With r2SCAN+rVV10, we obtain for the Ag interstitial in α-GeTe (R3m, no. 160) a nearest-neighbour Ag–Ge distance, charge state -1 of 2.49 Å. With HSE06, we obtain for substitutional Ag in Ge a nearest-neighbour Ag–Ge distance, charge state +1 of 2.47 Å, a displacement of Ag from the lattice site in charge state +1 of 0.07 Å, a nearest-neighbour Ag–Ge distance, charge state 0 of 2.45 Å, a displacement of Ag from the lattice site in charge state 0 of 0.02 Å, a nearest-neighbour Ag–Ge distance, charge state -1 of 2.42 Å and a displacement of Ag from the lattice site in charge state -1 of 0.04 Å.